According to r²SCAN, tetragonal Sc5PtZn4 (space group P4/mmm) has an E_f of -0.60 eV/atom.
At the r²SCAN level, tetragonal Hf2Rh2Au (space group P4/mbm) shows an E_f of -0.78 eV/atom.
According to r2SCAN+rVV10, orthorhombic ordered RaSe0.8S0.2 (space group Immm) has an E_f of -2.25 eV/atom.
According to r2SCAN+rVV10, monoclinic CuUBr6 (space group C2) has an E_f of -1.18 eV/atom.
According to r²SCAN, orthorhombic MnP3 (space group Pnma) has an E_f of -0.35 eV/atom. As measured, MnP3 (phase not stated) has a formation enthalpy of -51 kcal/mol (298 K).
According to r²SCAN, orthorhombic Sc7Cu2Se2 (space group Imm2) has an E_f of -0.77 eV/atom.
According to r2SCAN+rVV10, rhombohedral NaLi2NpBr6 (space group R3) has an E_f of -1.79 eV/atom.
At the r²SCAN level, cubic ScMgCuAu (space group F-43m) shows an E_f of -0.50 eV/atom.